First-principles data

Calculations on CdSb4Te7 in P-3m1 with HSE06+D3 yield a formation energy of -0.17 eV per atom.
Calculations on Zn5SeS4 in I-4m2 with HSE06+D3 yield a formation energy of -0.93 eV per atom.
Calculations on TaCo3Ga2 in P-3m1 with r²SCAN yield a formation energy of -0.27 eV per atom.
Calculations on LiAlSe2 in Pna2_1 with r²SCAN yield a formation energy of -1.26 eV per atom.
Calculations on Ti3CBi in Pm-3m with r²SCAN+rVV10 yield a formation energy of -0.47 eV per atom.
Calculations on β-ZnP2 with r²SCAN yield a formation energy of -0.33 eV per atom. As measured, ZnP2 (phase not stated) has a formation enthalpy of -101.7 kJ/mol (298 K).
Calculations on hexagonal MnAs with r²SCAN yield a formation energy of -0.45 eV per atom. As measured, it has a formation enthalpy of -13.7 kcal/mol, or -0.297 eV/atom (298 K).
Calculations on Y3BiRu4O14 in R-3m with r²SCAN yield a formation energy of -2.15 eV per atom.
Calculations on CdGa4Sb4S in R3m with r²SCAN yield a formation energy of -0.34 eV per atom.
Calculations on LaCu4Zn2 in Pnma with r²SCAN+rVV10 yield a formation energy of -0.20 eV per atom.
With r²SCAN, we obtain for NbRuSb half-Heusler a formation energy of -0.53 eV per atom.
Calculations on ordered Ba0.5Sr0.5O2 in C2/m with r²SCAN yield a formation energy of -2.03 eV per atom.
With r²SCAN+rVV10, we obtain for K3Ca2SbO6 in C2/m a formation energy of -2.33 eV per atom.
With r²SCAN, we obtain for Pd4InAs in Pnma a formation energy of -0.47 eV per atom.
Calculations on La2Bi2Ti3O12 in Aea2 with r²SCAN yield a formation energy of -3.00 eV per atom.
Calculations on Ruddlesden-Popper Sr4Fe3O10 with r²SCAN+U yield a formation energy of -2.36 eV per atom.
Calculations on ordered MnNiGe0.5Si0.5 in Pmc2_1 with r²SCAN yield a formation energy of -0.42 eV per atom.
With r²SCAN+rVV10, we obtain for ordered Mg0.75Zn0.25Se in P-43m a formation energy of -1.28 eV per atom.
Calculations on Sc2OsZn in Fm-3m with r²SCAN+rVV10 yield a formation energy of -0.46 eV per atom.
With r²SCAN+rVV10, we obtain for Ge2Te3 in P-31m a formation energy of -0.04 eV per atom.
With r²SCAN+rVV10, we obtain for ordered Cd0.2Zn0.8Se in I-4m2 a formation energy of -0.80 eV per atom.
Calculations on Ra3Sb2O in Cmcm with r²SCAN+rVV10 yield a formation energy of -1.52 eV per atom.
Calculations on LiCuGa2Te4 in I-4 with HSE06+D3 yield a formation energy of -0.52 eV per atom.
With r²SCAN, we obtain for Ni2InGe in Pbcm a formation energy of -0.20 eV per atom.
With HSE, we obtain for Li3TaO4 in P2/c a formation energy of -2.58 eV per atom.
Calculations on Nd2CoSb4 in P-4m2 with r²SCAN+rVV10 yield a formation energy of -0.81 eV per atom.
With r²SCAN, we obtain for NbZn3 in I4/mmm a formation energy of 0.09 eV per atom.
With r²SCAN+rVV10, we obtain for Ge2Sb2Se5 in P-3m1 a formation energy of -0.23 eV per atom.
Calculations on Sc2Ir3Si4 in Cmce with GGA-PBEsol yield a formation energy of -0.99 eV per atom.
With r²SCAN, we obtain for CuBe2InS4 in I-42m a formation energy of -0.88 eV per atom.
Calculations on Np3Ni8Zn in R3m with r²SCAN yield a formation energy of -0.29 eV per atom.
Calculations on YSBr in Pmmn with r²SCAN+rVV10 yield a formation energy of -2.30 eV per atom.